Within LAK, F-for-O substitution in the TiN(001)/a-HfO<sub>2</sub>/TiN(001) stack (excess O: 5.2 nm⁻²) (in a-HfO<sub>2</sub>, 9.5 Å from the outermost atomic plane of the electrode at interface 1, coordinated by 4 Hf, 8.6×10¹³ cm⁻²) (remark: one site in one model) is found to have a stable charge state for E<sub>F</sub> at the electrode Fermi level of 1 e, a number of electrons transferred from the defect to the electrode (Bader) of 0.35 and a Bader charge on F of -0.83 e.